First-principles data

| Compound | Symmetry | Case | Functional | Remark | Result |
|---|---|---|---|---|---|
| ordered SnS₁.₅Se₀.₅ | P3m1 | P(S) center (site 3 of 3), 1 out of 12 | DFT-LDA | doubtful: the moment doesn't fit the electron count, so bands are partly filled on this k-mesh | net spin moment of the cell 0.562 μB; largest spin moment on one atom 0.253 μB |
| ordered Ge₀.₇₅Si₀.₂₅ | P4̄m2 | (100) surface plane, 13.9 Å layer with hydrogen surface passivation | DFT (PBEsol) | - | surface energy relative to the bulk and H2 molecules 0.317 J/m² |
| ordered Ge₀.₅Si₂.₅N₄ | I4̄ | Al(Si) center (site 2 of 2), Al doping level: 20% | MS2 | - | net spin moment of the cell 1 μB; largest spin moment on one atom 0.109 μB |
| wurtzite MgTe | P6₃mc | (112̄0) surface plane, film thickness 4.6 Å | DFT (r2SCAN) | doubtful: it includes the strain energy of another functional's geometry | surface energy 0.32 J/m² |
| Zn6Te4SSe | P-4m2 | - | PET-OMAD-S (machine-learned potential) | - | elastic constant C44 34.04 GPa; highest zone-centre vibration of the computed cell 273.6 cm⁻¹; energy of mixing from Zn6S5Se and Zn6Te5Se in the P-4m2 structure 25.26 meV/atom |
| CsCl-type IrAl | - | (110) surface plane, film thickness 10.6 Å | DFT (PBE) | - | density of states within about 0.2 eV of the Fermi level 0.321 states/eV per atom |
| Br4 Pb1 Sn1 | C2/m | sheet, number of layers: 2 | PBE0@PBE | - | ionization energy 7.37 eV |
| ordered Hf₀.₈Ti₀.₂S₂ | C2/m | sheet, 1-layer slab | PBE+D3(BJ) | - | electron effective mass 0.56 electron masses |